First-principles data

amorphous Ga-Zn mixed oxide with a molar Ga-to-Zn ratio of 1:1, Zn atom (bonded to 4 O; to 3 O without the defect; 3.19 Å from the defect) at an O vacancy (charge +2; the missing O was bonded to 2 Ga and 1 Zn; nearest metals Zn at 1.8 Å, Ga at 2.0 Å, Ga at 2.4 Å, Ga at 3.0 Å and Zn at 3.2 Å)
functional: r2SCAN meta-GGA
remark: not checked against measurements; a learned potential made the glass; without the cell's charged background, about 0.2 eV higher per unit of positive charge; with the core hole its sign may differ
initial-state Zn 1s binding-energy shift (relative to its element's mean in the defect-free film): 0.52 eV
initial-state Zn 1s binding-energy shift (relative to the same atom without the defect): -0.11 eV

amorphous mixed oxide of indium, gallium and zinc in the atomic proportions 1:1:4, Zn atom (bonded to 4 O; 2.82 Å from the defect) at interstitial H (charge -1; as H on metal; nearest metals Zn at 1.7 Å, In at 2.0 Å, Zn at 2.8 Å, In at 3.3 Å and Zn at 3.4 Å)
functional: r2SCAN meta-GGA
remark: not checked against measurements; a learned potential made the glass; usually not the lowest form at this charge; without the cell's charged background, about 0.2 eV higher per unit of positive charge; with the core hole its sign may differ
initial-state Zn 1s binding-energy shift (relative to its element's mean in the defect-free film): -0.39 eV
initial-state Zn 1s binding-energy shift (relative to the same atom without the defect): -0.03 eV

amorphous In-Zn mixed oxide with a molar In-to-Zn ratio of 1:2, Zn atom (bonded to 4 O; 3.93 Å from the defect) at interstitial H (charge +1; as a hydroxyl; nearest metals Zn at 2.4 Å, Zn at 2.5 Å, Zn at 2.6 Å, In at 2.7 Å and Zn at 3.0 Å)
functional: r2SCAN meta-GGA
remark: not checked against measurements; a learned potential made the glass; without the cell's charged background, about 0.2 eV higher per unit of positive charge; with the core hole its sign may differ
initial-state Zn 1s binding-energy shift (relative to its element's mean in the defect-free film): -0.09 eV
initial-state Zn 1s binding-energy shift (relative to the same atom without the defect): 0.10 eV

amorphous mixed oxide of indium, gallium and zinc in the atomic proportions 1:3:6, Zn atom (bonded to 4 O; 2.66 Å from the defect) at an O vacancy holding two H (charge +2; as one H on metal and a hydroxyl; the missing O was bonded to 4 Zn; nearest metals Zn at 1.8 Å, Zn at 2.1 Å, Zn at 2.7 Å, Zn at 2.9 Å and Ga at 3.5 Å)
functional: r2SCAN meta-GGA
remark: not checked against measurements; a learned potential made the glass; without the cell's charged background, about 0.2 eV higher per unit of positive charge; with the core hole its sign may differ
initial-state Zn 1s binding-energy shift (relative to its element's mean in the defect-free film): 0.11 eV
initial-state Zn 1s binding-energy shift (relative to the same atom without the defect): 0.17 eV